Calculated properties

PBEsol gives YCuZnAl2 [I4mm] an in-plane ρ0 × λ (⊥ c) of 11.69 10⁻¹⁶ Ω m², a ρλ figure of merit for c-axis transport of 12.26 10⁻¹⁶ Ω m², a Poisson's ratio (Hill) of 0.268, a polycrystalline P-wave velocity of 5.655 km/s, a transverse acoustic velocity vT in polycrystalline form of 3.185 km/s and a θD^el of 407.7 K. r2SCAN predicts that ZrAgGa [I4mm] has an in-plane ρ0 × λ (⊥ c) of 14.05 10⁻¹⁶ Ω m² and a ρλ figure of merit for c-axis transport of 24.49 10⁻¹⁶ Ω m². PBEsol predicts that BaMgPtGe2 [I-4m2] has an in-plane ρ0 × λ (⊥ c) of 17.94 10⁻¹⁶ Ω m², a ρλ figure of merit for c-axis transport of 21.48 10⁻¹⁶ Ω m², a Poisson's ratio (Hill) of 0.261, a polycrystalline P-wave velocity of 4.014 km/s, a transverse acoustic velocity vT in polycrystalline form of 2.283 km/s and a θD^el of 271.6 K. r2SCAN gives Sc2CuIn [P4/mmm] (cell parameters taken from Sc2AuIn) an in-plane ρ0 × λ (⊥ c) of 12.82 10⁻¹⁶ Ω m² and a ρλ figure of merit for c-axis transport of 16.59 10⁻¹⁶ Ω m². r2SCAN gives PdCu3 [I4/mmm] an in-plane ρ0 × λ (⊥ c) of 9.223 10⁻¹⁶ Ω m² and a ρλ figure of merit for c-axis transport of 7.902 10⁻¹⁶ Ω m². optB88-vdW predicts that Ba2MgPd [R3m] has an in-plane ρ0 × λ (⊥ c) of 46.56 10⁻¹⁶ Ω m² and a ρλ figure of merit for c-axis transport of 39.34 10⁻¹⁶ Ω m². PBEsol gives Ti2NP [R3m] (cell parameters taken from Ti2NAs) an in-plane ρ0 × λ (⊥ c) of 49.14 10⁻¹⁶ Ω m² and a ρλ figure of merit for c-axis transport of 47.61 10⁻¹⁶ Ω m². TASK gives B2 ruthenium aluminide [Pm-3m] (-3.6% [001] uniaxial strain) an in-plane ρ0 × λ (⊥ c) of 5.885 10⁻¹⁶ Ω m² and a ρλ figure of merit for c-axis transport of 5.003 10⁻¹⁶ Ω m². r2SCAN gives ScVN2 [R-3m] (on the lattice of ScTiN2) an in-plane ρ0 × λ (⊥ c) of 9.944 10⁻¹⁶ Ω m² and a ρλ figure of merit for c-axis transport of 20.52 10⁻¹⁶ Ω m². PBEsol gives Au2GeSb [R-3m] an in-plane ρ0 × λ (⊥ c) of 7.520 10⁻¹⁶ Ω m² and a ρλ figure of merit for c-axis transport of 8.469 10⁻¹⁶ Ω m². PBEsol gives PtNiAl2 [P4/mmm] an in-plane ρ0 × λ (⊥ c) of 8.223 10⁻¹⁶ Ω m², a ρλ figure of merit for c-axis transport of 8.615 10⁻¹⁶ Ω m² and a total energy with respect to the Fm-3m structure of 18.86 meV per atom. r2SCAN predicts that BaCa2Mg [P4/mmm] has an in-plane ρ0 × λ (⊥ c) of 17.99 10⁻¹⁶ Ω m² and a ρλ figure of merit for c-axis transport of 17.12 10⁻¹⁶ Ω m². PBEsol predicts that IrPt [I4_1/amd] has an in-plane ρ0 × λ (⊥ c) of 4.726 10⁻¹⁶ Ω m² and a ρλ figure of merit for c-axis transport of 7.856 10⁻¹⁶ Ω m². optB86b-vdW predicts that Ru2Pt [I4/mmm] has an in-plane ρ0 × λ (⊥ c) of 4.423 10⁻¹⁶ Ω m² and a ρλ figure of merit for c-axis transport of 9.869 10⁻¹⁶ Ω m². r2SCAN predicts that HfZrLiZn [P4mm] has an in-plane ρ0 × λ (⊥ c) of 12.56 10⁻¹⁶ Ω m² and a ρλ figure of merit for c-axis transport of 11.29 10⁻¹⁶ Ω m². PBEsol gives MgCaNi2P2 [P-3m1] an in-plane ρ0 × λ (⊥ c) of 11.21 10⁻¹⁶ Ω m², a ρλ figure of merit for c-axis transport of 17.48 10⁻¹⁶ Ω m², a Poisson's ratio (Hill) of 0.257, a polycrystalline P-wave velocity of 6.372 km/s, a transverse acoustic velocity vT in polycrystalline form of 3.643 km/s and a θD^el of 489.8 K. r2SCAN+rVV10 predicts that alpha-tungsten (+0.5% [111] uniaxial strain) has an in-plane ρ0 × λ (⊥ c) of 8.659 10⁻¹⁶ Ω m², a ρλ figure of merit for c-axis transport of 8.700 10⁻¹⁶ Ω m², an elastic strain energy of 0.335 meV per atom and a uniaxial stress (tension positive) of 1.540 GPa. r2SCAN predicts that Ca2CoPtN [P4/mmm] has an in-plane ρ0 × λ (⊥ c) of 85.96 10⁻¹⁶ Ω m², a ρλ figure of merit for c-axis transport of 7.132 10⁻¹⁶ Ω m², a Poisson's ratio (Hill) of 0.287, a polycrystalline P-wave velocity of 4.904 km/s, a transverse acoustic velocity vT in polycrystalline form of 2.682 km/s and a θD^el of 345.0 K. r2SCAN gives WNi2Ag [P4/mmm] an in-plane ρ0 × λ (⊥ c) of 8.341 10⁻¹⁶ Ω m² and a ρλ figure of merit for c-axis transport of 10.65 10⁻¹⁶ Ω m². r2SCAN predicts that La2AsTe [R3m] has an in-plane ρ0 × λ (⊥ c) of 19.20 10⁻¹⁶ Ω m² and a ρλ figure of merit for c-axis transport of 87.48 10⁻¹⁶ Ω m². r2SCAN gives BaMgAu [P-6m2] an in-plane ρ0 × λ (⊥ c) of 17.54 10⁻¹⁶ Ω m² and a ρλ figure of merit for c-axis transport of 21.26 10⁻¹⁶ Ω m². PBEsol gives Sc2HfAu2 [P-3m1] an in-plane ρ0 × λ (⊥ c) of 15.78 10⁻¹⁶ Ω m², a ρλ figure of merit for c-axis transport of 26.69 10⁻¹⁶ Ω m², a Poisson's ratio (Hill) of 0.391, a polycrystalline P-wave velocity of 3.674 km/s, a transverse acoustic velocity vT in polycrystalline form of 1.556 km/s and a θD^el of 188.6 K. PBEsol gives TiCuAl3 [P3m1] an in-plane ρ0 × λ (⊥ c) of 17.19 10⁻¹⁶ Ω m², a ρλ figure of merit for c-axis transport of 6.942 10⁻¹⁶ Ω m², a Poisson's ratio (Hill) of 0.290, a polycrystalline P-wave velocity of 6.527 km/s, a transverse acoustic velocity vT in polycrystalline form of 3.552 km/s and a θD^el of 466.1 K. PBEsol gives Sr2CuGe [R3m] an in-plane ρ0 × λ (⊥ c) of 17.07 10⁻¹⁶ Ω m² and a Poisson's ratio (Hill) of 0.289.